A (100) slab of Ag$_{2}$NiSn in P4/nmm (t$_{film}$ = 8.3 Å) was studied in PBEsol, where its mean distance to the nearest neighbour equals 2.636 Å, its distance between the film's outermost nuclei equals 6.543 Å and its shortest distance between two atoms equals 2.507 Å.
A (0001) slab of rhombohedral indium(III) oxide (t$_{film}$ = 4.9 Å) was studied in PBEsol, where its mean distance to the nearest neighbour equals 2.032 Å, its distance between the film's outermost nuclei equals 3.123 Å and its shortest distance between two atoms equals 2.000 Å.
Within PBE+D3(BJ), a two-dimensional crystal of NbWMoS$_{6}$ in Cm (1-layer slab) is found to have a mean distance to the nearest neighbour of 2.412 Å, a height between the outermost atoms of 3.140 Å, a lattice constant a of 3.223 Å and a lattice constant b of 16.74 Å.
Within PBEsol, a (11$\bar{2}$0) slab of TaNbCN in R3m (t$_{film}$ = 4.7 Å) is found to have a mean distance to the nearest neighbour of 2.130 Å, a distance between the film's outermost nuclei of 3.176 Å and a shortest distance between two atoms of 2.066 Å.